DFT results

compound	space group	system	method	remark	result
In$_{2}$TlRbI$_{4}$	P2/m	-	PET-MAD-S 1.6 (machine-learned potential)	-	enthalpy of formation -0.99 eV/atom
Mo$_{4}$W$_{2}$Ta$_{3}$	P-3m1	Mn$_\text{Ta}$ (14-fold site), substitution level 1/12	PBEsol	-	DOS within ~0.4 eV of E$_{F}$ 0.493 states/eV per atom
Nb2C	P-3m1	(10-10) surface, 8.1 Å film	r2SCAN	doubtful: it includes the strain energy of another functional's geometry	surface energy per unit area 3.25 J m⁻²
SnAu$_{4}$Mg$_{2}$	C2/m	V$_\text{Sn}^{0}$, 42-atom simulation cell, with respect to the elemental phases	SOGGA	doubtful: it includes the strain energy of another functional's geometry	E$_{f}$ 1.19 eV
Bi$_{2}$Si$_{3}$O$_{9}$	P6$_{3}$/m	Se$_\text{Bi}$, substitution level 1/4	r2SCAN	doubtful	lattice constant c 9.593 angstrom
Al$_{2}$Zn$_{3}$Ag$_{3}$	C2/m	-	PBEsol	-	bulk modulus K 96 GPa
Ir$_{3}$W	Pm-3m	(111) surface, 4.5 Å slab	HSE06	-	DOS within ~0.2 eV of E$_{F}$ 0.502 states/eV per atom
HfRh2Ga	I4/mmm	-	HSE03	-	DOS within ~0.4 eV of E$_{F}$ 0.223 states/eV per atom